DFT results

* Cu3S2 in R32, #155: GGA-PBEsol (remark: doubtful) ρ(300 K) 147.0 micro-ohm cm